{"formula": "Ti₄AuC₂P", "sg": "#187", "xc": "r²SCAN", "position of the reflectivity dip [nm]": 560, "minimum reflectance of the dip [%]": 42}
{"formula": "TlMgSbCl6", "sg": "P312", "xc": "r2SCAN+SOC", "spin splitting of the valence band [meV]": 0.00, "valence-band spin-splitting coefficient α [eV Å]": 0.06, "CB spin splitting [meV]": 260}
{"formula": "Li₄Pd₃", "sg": "#139", "xc": "r²SCAN", "ε′(633 nm)": -6.7, "imaginary relative permittivity (2nk) at 633 nm": 9.7}
{"formula": "YbPdP", "sg": "#109", "xc": "r²SCAN", "average partial charge on ytterbium by Bader partitioning [e]": 1.56, "average partial charge on palladium by Bader partitioning [e]": -0.66, "average partial charge on phosphorus by Bader partitioning [e]": -0.90}